Computed values

Q: What does r²SCAN on HSE06 geometries give for Nb on Hf's site next to interstitial N in monoclinic HfO2 (P21/c) (charge +1, spin 1/2, about C1 symmetry, nucleus: O with 1 N at 1.33 Å, 1 Nb at 2.03 Å and 2 Hf at 2.52 to 2.75 Å, part of the defect, 1.33 Å from the atom with the most spin) (remark: this charge is never the stable one; in a test radical the isotropic part was over 25% off the all-electron value)?
A: The a_iso(¹⁷O) is -46.9 MHz and the axial component of the ¹⁷O hyperfine tensor, (A∥ − A_iso)/2 is -59.8 MHz.